Formula; Space group; Method; Result
GaMo₈Nb₂; C2/m; r²SCAN; "unscreened plasma frequency 3.63 eV; Fermi-surface rms average of vF 3.55 ×10⁵ m/s; resistivity–mean free path product (ρλ) 14.6 ×10⁻¹⁶ Ω m²; smallest principal plasma frequency 3.06 eV; largest principal value of ωp 4.35 eV; best-axis ρλ 11.3 ×10⁻¹⁶ Ω m²"
Sc₅As₂S; Pnma; r²SCAN; "unscreened plasma frequency 1.80 eV; Fermi-surface rms average of vF 1.95 ×10⁵ m/s; resistivity–mean free path product (ρλ) 31.3 ×10⁻¹⁶ Ω m²; smallest principal plasma frequency 1.45 eV; largest principal value of ωp 2.27 eV; best-axis ρλ 20.9 ×10⁻¹⁶ Ω m²"
GaPtScSi; Cmc2₁; r²SCAN; "unscreened plasma frequency 3.77 eV; Fermi-surface rms average of vF 5.80 ×10⁵ m/s; resistivity–mean free path product (ρλ) 22.6 ×10⁻¹⁶ Ω m²; smallest principal plasma frequency 3.68 eV; largest principal value of ωp 3.84 eV; best-axis ρλ 21.6 ×10⁻¹⁶ Ω m²"
Ga₂WNb₂; P4/mbm; r²SCAN; "unscreened plasma frequency 2.65 eV; Fermi-surface rms average of vF 3.77 ×10⁵ m/s; resistivity–mean free path product (ρλ) 28.3 ×10⁻¹⁶ Ω m²; smallest principal plasma frequency 2.32 eV; largest principal value of ωp 2.81 eV; best-axis ρλ 26.8 ×10⁻¹⁶ Ω m²"
Ga₃Ni₄Mn; R-3m; r²SCAN; "unscreened plasma frequency 5.20 eV; Fermi-surface rms average of vF 5.34 ×10⁵ m/s; resistivity–mean free path product (ρλ) 10.7 ×10⁻¹⁶ Ω m²; smallest principal plasma frequency 3.95 eV; largest principal value of ωp 5.73 eV; best-axis ρλ 9.18 ×10⁻¹⁶ Ω m²"
Ir₆Y₂B; Fm-3m; r²SCAN; "unscreened plasma frequency 5.56 eV; Fermi-surface rms average of vF 6.79 ×10⁵ m/s; resistivity–mean free path product (ρλ) 11.0 ×10⁻¹⁶ Ω m²"
RuHf₆Sb₂; P-62m; r²SCAN; "unscreened plasma frequency 3.25 eV; Fermi-surface rms average of vF 3.66 ×10⁵ m/s; resistivity–mean free path product (ρλ) 18.2 ×10⁻¹⁶ Ω m²; smallest principal plasma frequency 1.76 eV; largest principal value of ωp 5.06 eV; best-axis ρλ 7.93 ×10⁻¹⁶ Ω m²"
Pt₄Sr₂Si₂As; I-4m2; r²SCAN; "unscreened plasma frequency 2.86 eV; Fermi-surface rms average of vF 4.50 ×10⁵ m/s; resistivity–mean free path product (ρλ) 29.6 ×10⁻¹⁶ Ω m²; smallest principal plasma frequency 1.92 eV; largest principal value of ωp 3.23 eV; best-axis ρλ 23.0 ×10⁻¹⁶ Ω m²"